Au$_6$InAl [C2/m, No. 12] was studied in r2SCAN meta-GGA, where its avg. Im ε$_{inter}$ for λ from 800 to 2500 nm equals 38.
triclinic C2H9CoNO7P2 [P-1] was studied in r²SCAN+U+rVV10, where its pressure derivative of the band gap equals -7.4 meV/GPa, its calculated bandgap volume deformation potential α$_V$ equals 0.28 eV, its calculated volume deformation potential of the minimum direct band gap equals 0.29 eV, its d(log moment)/d(log volume) equals 0.00 and its bulk modulus equals 37.1 GPa.
Within r2SCAN meta-GGA, NbWMo$_2$ [F-43m, No. 216] is found to have a D(E$_F$) with spin-orbit interaction of 0.47 per eV per atom.
Na$_6$ZnO$_4$ [P6$_3$mc, No. 186] was studied in r2SCAN meta-GGA, where its effective mass of conduction electrons within the a–b plane equals 0.34 m_0 and its conduction-band effective mass along c equals 0.38 m_0.
CsTlCo$_2$Cl$_8$ [P-1, No. 2] was studied in r²SCAN+U+rVV10, where its formation energy from the elements equals -1.07 eV per atom.
orthorhombic radium uranium selenide (Ra3USe7) [Imm2, no. 44] was studied in r²SCAN+rVV10, where its nearest-neighbour Se–Se distance equals 2.38 angstrom, its distance between the nearest uranium and selenium atoms equals 2.89 angstrom and its distance between the nearest radium and selenium atoms equals 3.32 angstrom.
Within r2SCAN meta-GGA, V$_4$InGaC$_2$ [P-6m2, No. 187] is found to have a real dielectric function ε$_1$(633 nm) of 10 and an Im(ε) at 633 nm of 24.
Ba3InAl2O8 [C2/m] was studied in HSE06 hybrid DFT, where its largest unsigned sphere-projected magnetic moment among oxygen sites equals 0.42 μ_B.